formula  symmetry  system  method  remark  electron effective mass [m_e]  experiment
beta-K2SO4-type Ba2SiO4  -  -  r2SCAN+D3(BJ)  -  0.69  -
willemite-II Si3N4  -  at 15 GPa  rSCAN  -  0.59  Si3N4 (amorphous): electron mass 0.5 m_e (film, approximate value)
AlGa2Sc3N6  #8  at 4 GPa  GGA-PBE  -  0.34  -
SnGeSi2O8  #5  -  GGA-PBE  -  0.58  -
HfTiS4  P-4m2  -  GGA-PBE  doubtful: the gap is so narrow that the bands may be inverted  0.12  -
monoclinic InSe  C2/m  +1.2% biaxial strain in the (001) plane  PBE+D3(BJ)  -  0.18  unstrained InSe (phase not stated): electron mass 0.143 m_e
zinc-blende AlAs  -  (001) plane strained biaxially by +1%, remaining dimensions unchanged  GGA-PBE  doubtful: the result may have an error that comes from the set-up or the analysis  0.35  unstrained AlAs (F-43m): electron mass 0.35 m_e (density-of-states, approximate)
Ca2ZrTiO6  Pmm2  -  GGA-PBEsol  -  0.82  -
Ge2ZrTiO6  Fm-3m  -  GGA-PBE  -  0.28  -
anatase (TiO2)  -  -  GLLB-SC  -  0.80  electron mass 1 m_e (anatase, single crystal)
Cs2Pb2Br3I3  Pmmm  at 2 GPa  GGA-PBE  -  0.12  -
Si5GeN8  #6  ε_[100] = -0.75%, uniaxial  GGA-PBEsol  -  0.47  -